## InZn2Rh4Mg in #123, Au_Mg defect, 1-in-4 replacement
SevenNet-0 (machine-learned potential) results
substitutional energy: 1.80 eV

## (11-20)-oriented NiPt2Co3Si3 surface in #156, film thickness 7.6 Å
r2SCAN results
DOS within ~0.2 eV of EF: 0.503 states/eV per atom
spin polarization P close to the Fermi level: -5.05 %
maximum site-projected spin moment: 1.527 μB

## MoVNb2 in #225
PBEsol results
DOS within ~0.4 eV of EF: 1.219 states/eV per atom

## AlK3O3 in #12, V_Al× defect, supercell size: 28 atoms, reference: pure elements
PBEsol+D3 results
remark: doubtful: it includes the strain energy of another functional's geometry
energy of formation: 11.15 eV

## VTi2WC4 in #160
PBEsol results
K0: 310 GPa

## full-Heusler SnCo2Mn, Pt_Sn defect, 1-in-8 replacement
LDA results
remark: doubtful: it includes the strain energy of another functional's geometry
substitutional energy: 1.13 eV

## CuAsO2, 2D slab
HISS results
electron affinity χ: 1.70 eV

## YbCuSb in P63/mmc, Ag substituting for Cu, 1 in 8
r2SCAN results
remark: doubtful: the average over energy may be far from the value at the Fermi level itself, and can even change the other way
DOS within ~0.4 eV of EF: 4.313 states/eV per atom